Task: estimate the r2SCAN result for Sr3Ag4Al4 (I-43m).
Answer: E_f -0.28 eV atom⁻¹